Calculated properties

* periclase (MgO), Pd at the Mg position (Pd(Mg)), charge 0, spin 1, about Oh symmetry: DD-PBE0 on HSE06 geometries total spin population on the Mg atoms 0.01 electrons, total spin population on the O atoms 0.59 electrons, total spin population on the Pd atoms 1.41 electrons
* m-ZrO₂, pair made of Mg at the Zr position and Ti at the Zr position (Mg(Zr)–Ti(Zr)), charge -1, spin 1/2, about C1 symmetry: PBEsol on HSE06 geometries (remark: this charge is never the stable one) total spin population on the Mg atoms 0.00 electrons, total spin population on the O atoms 1.04 electrons, total spin population on the Ti atoms 0.00 electrons, total spin population on the Zr atoms -0.04 electrons